## atomic Cu adsorbed on Al/Cu-terminated θ-CuAl2(101)
rev-vdW-DF2 results
remark: this method missed its lab check
ΔE_form vs. Cu(s): 0.00 eV

## Rh(Me-amd) adsorbed on Si-terminated MnP-type RhSi(011) (axes b < a < c) precovered with 15.2 Si per nm², 1.58 nm² cell, Me-amd: N,N'-dimethylacetamidinate
RPBE//rev-vdW-DF2 results
remark: the same calculation in rev-vdW-DF2 missed its lab check on clean surfaces
reaction energy to form it from solid rhodium and gaseous CH4, NH3 and H2: 3.44 eV
adsorption energy relative to that on the clean surface (positive = destabilized): -1.36 eV

## atomic H adsorbed on Al-terminated RuAl(100) precovered with 2.5 acac per nm², 1.61 nm² cell, acac: acetylacetonate
RPBE//rev-vdW-DF2 results
remark: the same calculation in rev-vdW-DF2 missed its lab check on clean surfaces
energy of formation from H2(g): -0.27 eV

## CF2C(O)O adsorbed on Ir(111) precovered with 5.8 O per nm², 1.03 nm² cell
RPBE//rev-vdW-DF2 results
remark: the same calculation in rev-vdW-DF2 missed its lab check on clean surfaces
energy of formation from H2O(g), CH4(g), HF(g) and H2(g): 6.11 eV
adsorption energy relative to that on the clean surface (positive = destabilized): 0.41 eV

## SiH3SiH2SiH2 adsorbed on Co/Si-terminated CoSi(100) precovered with 4.3 PF3 per nm², 1.17 nm² cell
rev-vdW-DF2 results
remark: this method missed its lab check on clean surfaces; an adsorbed state may be short-lived
formation energy relative to SiH4(g) and H2(g): -0.79 eV

## interstitial N near the Si4O5N2/Si(001) interface, interface 2, 1.5 Å into the Si, coordinated by 3 Si in charge state +1 and 2 Si in charge state -1, Fermi level at the valence-band maximum of Si, relative to the N2 molecule
HSE06 results
remark: one site in one model; includes a wider rearrangement of the stack; the defect moves or rebonds away from this site; not checked against measurements
E^f (q = +1): -0.59 eV

## adsorbed SiH2CH3 on dmap-precovered (1.9 nm⁻²) Ni/Si-terminated NiSi(111), 1.54 nm² cell, dmap: 1-dimethylamino-2-propoxide
r²SCAN+rVV10//rev-vdW-DF2 results
remark: the same calculation in rev-vdW-DF2 missed its lab check on clean surfaces; the layer has a lower arrangement that the search missed
ΔEf (vs. CH4(g), SiH4(g), H2(g)): -0.70 eV

## CF adsorbed on Pt(111)
RPBE//rev-vdW-DF2 results
remark: the same calculation in rev-vdW-DF2 missed its lab check
ΔEf (vs. CH4(g), HF(g), H2(g)): 1.68 eV